DFT results

NiI₂Br₂ (space group C2/m) / HSE06 / computed minimum direct band gap: 1.45 eV
CuMnWO₆ (space group P2₁) / r2SCAN / computed minimum direct band gap: 0.93 eV
Sc3AlO3N2 (space group P3m1) / r2SCAN / computed minimum direct band gap: 2.64 eV
K2HfS3 (space group P63/mcm) / r2SCAN / computed minimum direct band gap: 2.88 eV
rock-salt CoO / r²SCAN+U+rVV10 / computed minimum direct band gap: 3.10 eV
AgAuBr4 (space group P21/c) / HSE06 / computed minimum direct band gap: 1.46 eV
NaCeSe₂ (space group R-3m) / r2SCAN / computed minimum direct band gap: 0.98 eV
Rb2Sr2U2O9 (space group P-3m1) / r²SCANh / computed minimum direct band gap: 3.33 eV / computed band gap in the presence of spin-orbit coupling: 2.73 eV / crystallographic density Dx: 6.32 g/cc / E_hull (compound itself excluded from the hull): 70 meV/atom
CsLiCd₃Te₄ (space group R3m) / HSE06 / computed minimum direct band gap: 1.71 eV
Ge2O3 (space group R-3) / r2SCAN / computed minimum direct band gap: 3.86 eV
Rb₂NiF₅ (space group P4/mmm) / HSE06 / computed minimum direct band gap: 3.71 eV / crystallographic density Dx: 3.61 g/cc
BeHF (space group I-4m2) / HSE06 / computed minimum direct band gap: 7.96 eV
Rb₄MgHgTe₄ (space group I222) / PBE / computed minimum direct band gap: 1.66 eV
Li₂SiF₆ (space group P4₂/mnm) / HSE06 / computed minimum direct band gap: 10.70 eV / crystallographic density Dx: 2.97 g/cc / E_hull (compound itself excluded from the hull): 6 meV/atom; vs observed: Li2SiF6 (hexagonal, P321): density = 2.8 g/cm³
BaPtS₃ (space group P6₃/mmc) / r²SCAN+rVV10 / computed minimum direct band gap: 1.08 eV
Na₂TiO₃ (space group C2/c) / HSE06 / computed minimum direct band gap: 5.57 eV / crystallographic density Dx: 2.95 g/cc / E_hull (compound itself excluded from the hull): -32 meV/atom; vs observed: Na2TiO3 (phase not stated): density = 3.19 g/cm³